Calculated properties

PBE+D3(BJ) run on RuSe2 in P-3m1 finished: mass density = 7.642 g/cm^3, nearest-neighbor distance averaged over all atoms = 2.481 Å, lattice parameter along the a axis = 3.532 Å, unit cell dimension c = 5.208 Å, minimum pair distance r_min around Ru sites = 2.481 Å; vs measured: RuSe2 (pyrite, Pa-3): density 8.25 g/cm³
PBEsol run on HfNbSi2O8 in I-4 finished: mass density = 6.663 g/cm^3, nearest-neighbor distance averaged over all atoms = 1.741 Å, lattice parameter along the a axis = 4.716 Å, unit cell dimension c = 10.21 Å, average Nb-site bond length (8 nearest neighbors) = 2.157 Å
r²SCAN run on Zr3TiO6S2 in Pm finished: mass density = 4.619 g/cm^3, nearest-neighbor distance averaged over all atoms = 2.088 Å, lattice parameter along the a axis = 5.648 Å, lattice parameter b = 3.491 Å, unit cell dimension c = 8.783 Å, conventional unit-cell parameter β = 90.63 deg
PBEsol run on TlSrHg2 in Fm-3m finished: mass density = 10.79 g/cm^3, nearest-neighbor distance averaged over all atoms = 3.260 Å, lattice parameter along the a axis = 7.528 Å, average Tl-site bond length (8 nearest neighbors) = 3.260 Å
PBE run on C40 VSi2 in P6422 finished: mass density = 4.642 g/cm^3, nearest-neighbor distance averaged over all atoms = 2.489 Å, lattice parameter along the a axis = 4.567 Å, unit cell dimension c = 6.363 Å, average V-site bond length (10 nearest neighbors) = 2.584 Å; vs measured: density 4.7 g/cm³ (hexagonal), a = 4.562 Å (hexagonal)
PBEsol run on Sr2CaTeO6 in C2/m finished: mass density = 5.278 g/cm^3, nearest-neighbor distance averaged over all atoms = 2.076 Å, lattice parameter along the a axis = 9.963 Å, lattice parameter b = 5.773 Å, unit cell dimension c = 5.847 Å, conventional unit-cell parameter β = 124.8 deg
PBEsol run on Zn2InAl3O8 in Cm finished: mass density = 5.145 g/cm^3, nearest-neighbor distance averaged over all atoms = 1.911 Å, lattice parameter along the a axis = 17.06 Å, lattice parameter b = 3.148 Å, unit cell dimension c = 5.498 Å, conventional unit-cell parameter β = 96.50 deg
PBE run on CoPtGeSi in P21 finished: mass density = 10.38 g/cm^3, lattice parameter along the a axis = 4.529 Å, lattice parameter b = 4.472 Å, unit cell dimension c = 5.622 Å, conventional unit-cell parameter β = 94.84 deg, average Co-site bond length (4 nearest neighbors) = 2.406 Å
r²SCAN run on Si5Ge7P16 in P1 finished: mass density = 3.207 g/cm^3, nearest-neighbor distance averaged over all atoms = 2.263 Å, lattice parameter along the a axis = 7.135 Å, lattice parameter b = 9.658 Å, unit cell dimension c = 9.842 Å, average P-site bond length (3 nearest neighbors) = 2.309 Å
r²SCAN run on Cd3HgZnSe5 in Cc finished: mass density = 6.002 g/cm^3, nearest-neighbor distance averaged over all atoms = 2.556 Å, lattice parameter along the a axis = 7.392 Å, lattice parameter b = 21.41 Å, unit cell dimension c = 7.393 Å, conventional unit-cell parameter β = 109.3 deg
PBEsol run on AuNiIn in P63/mmc finished: mass density = 13.01 g/cm^3, nearest-neighbor distance averaged over all atoms = 2.632 Å, lattice parameter along the a axis = 4.447 Å, unit cell dimension c = 5.523 Å, average Ni-site bond length (11 nearest neighbors) = 2.792 Å
LDA run on Hf2WTaO8 in Cmmm finished: mass density = 10.02 g/cm^3, nearest-neighbor distance averaged over all atoms = 2.019 Å, lattice parameter along the a axis = 6.720 Å, lattice parameter b = 6.864 Å, unit cell dimension c = 6.104 Å
PBE run on TiHI in P63/mmc finished: mass density = 3.916 g/cm^3, nearest-neighbor distance averaged over all atoms = 2.152 Å, lattice parameter along the a axis = 4.854 Å, unit cell dimension c = 7.306 Å, average Ti-site bond length (2 nearest neighbors) = 1.827 Å
PBE run on NaBiS2 in R-3m finished: mass density = 5.008 g/cm^3, nearest-neighbor distance averaged over all atoms = 2.882 Å, lattice parameter along the a axis = 4.074 Å, unit cell dimension c = 20.49 Å, minimum pair distance r_min around Bi sites = 2.856 Å
r²SCAN run on KRbInAgCl6 in F-43m finished: mass density = 3.321 g/cm^3, nearest-neighbor distance averaged over all atoms = 2.767 Å, lattice parameter along the a axis = 10.38 Å, average Ag-site bond length (6 nearest neighbors) = 2.670 Å
PBEsol run on CsRbW4S12 in F-43m finished: mass density = 4.588 g/cm^3, nearest-neighbor distance averaged over all atoms = 2.516 Å, lattice parameter along the a axis = 12.47 Å, average S-site bond length (2 nearest neighbors) = 2.348 Å